BaCu2O4 (No. 88), substitutional sulfur on the oxygen site, 1 in 16 / hybrid DFT (HSE06) (remark: doubtful: it includes the strain energy of another functional's geometry) / energy of substitution: 1.87 eV
VMo2TaS8 (No. 25), substitutional chromium on the molybdenum site (site 2 of 2), 1 in 4 / DFT (r2SCAN) (remark: doubtful: it includes the strain energy of another functional's geometry) / energy of substitution: 0.76 eV
CaScAuSe3 (No. 11), substitutional potassium on the calcium site, 1 in 4 / vdW-DF-cx (remark: doubtful: it includes the strain energy of another functional's geometry) / energy of substitution: 2.28 eV
L10 CoPt, substitutional rhodium on the platinum site, 1 in 16 / DFT (r2SCAN) (remark: doubtful: it includes the strain energy of another functional's geometry) / energy of substitution: 0.38 eV